Computed values

GGA-PBEsol run on α-cristobalite SiO₂(101) slab bearing 4.9 single silanols (≡Si-OH) per square nanometer of surface, band of the Si-O stretch of OH bonded to Si (mixed with the bend of OH bonded to Si; motion of the slab's own bonds; the lower in wavenumber of 2 such; 3 modes per cell) at the reacting site before the step O-H* + Hf(MeCp)2Me(OMe) → O-Hf(MeCp)2Me* + MeOH, in-plane cell area of 1.6 nm² (remark: not checked against measurements) finished: out-of-plane IR intensity per cell = 280 km/mol